[HSE06] GaTe (gallium monotelluride), 2D form, in-plane εxx = εyy = +2.4%: calculated smallest direct gap = 1.869 eV
[LDA] trigonal Ga2AlN3 in P-3m1, trigonal: mean electron mass = 0.27 electron masses